Calculated properties

When La2CoSnO6 (P21/c) is calculated with r²SCAN+U, the calculated direct band gap is 3.43 eV. We ran HSEsol on La$_{3}$SbSe$_{3}$ (R3c) and found that its calculated direct band gap is 0.95 eV, its bandgap calculated with spin–orbit coupling (SOC) is 0.88 eV, its mass density is 6.76 g/cm3 and its E$_{compound}$ − E$_{competing}$ phases is -1 meV atom⁻¹.